Calculated properties

1. orthorhombic nickel monosilicide (NiSi) in Pnma, no. 62, antisite mixing between the sublattices, LRO parameter 0.75, ordered = 1, random = 0: DFT (PBEsol) (remark: the lattice partly rebuilt itself on relaxing; a cell changed shape, which a film might not allow; not fully relaxed) typical spacing from one nickel atom to the closest other nickel atom 2.50 angstrom, typical distance d(Ni–Si) to the closest Si atom 2.26 angstrom, typical spacing from one silicon atom to the closest other silicon atom 2.58 angstrom
2. Ni2Al3 in P-3m1, randomly placed Ni vacancies, 3.0 per 100 lattice sites, or 8% of the Ni sites: DFT (PBEsol) typical spacing from one nickel atom to the closest other nickel atom 2.69 angstrom, typical distance d(Ni–Al) to the closest Al atom 2.41 angstrom, typical spacing from one aluminum atom to the closest other aluminum atom 2.72 angstrom
3. cubic nickel monoaluminide (NiAl) in Pm-3m, no. 221, random substitution of nickel by aluminum, defect-to-lattice-site ratio 6.1:100, corresponding to 12% of the nickel positions: DFT (PBEsol) typical spacing from one nickel atom to the closest other nickel atom 2.84 angstrom, typical distance d(Ni–Al) to the closest Al atom 2.43 angstrom, typical spacing from one aluminum atom to the closest other aluminum atom 2.64 angstrom